DFT results

Q: What does rev-vdW-DF2//r2SCAN+rVV10 give for the reaction [C6H5N]H* + HfCl4 → [C6H5N]HfCl3* + HCl at a full inhibitor layer of aniline (bound by aniline + NH2* → C6H6N* + NH3; 3.8 per nm²), less one molecule per cell, on aminated m-HfO$_2$(001) with 3.8 bridging NH$_2$/nm² and 3.8 bridging OH/nm² (1.06 nm² of surface per supercell) (remark: not checked against measurements; the slab has a lower form)?
A: The reaction energy (from the separated reactants to the separated products) is -0.13 eV.

Task: estimate the ωB97M-V//r2SCAN+rVV10 result for the reaction Ru(tmm)(CO)3 → Ru(tmm)(CO)2* + CO (Ru(tmm)(CO)3 = tricarbonyl(trimethylenemethane)ruthenium) on NH$_2$-covered SiO$_2$(101) in the α-cristobalite phase with an areal density of 4.9 NH$_2$/nm² (1.63 nm² of surface per supercell) (remark: not checked against measurements; the slab has a lower form; the surface is metastable, as it has a lower form).
Answer: reaction energy (from the separated reactants to the adsorbed products) 0.05 eV, reaction energy (from the separated reactants to the separated products) 0.22 eV and desorption energy of the gaseous product 0.17 eV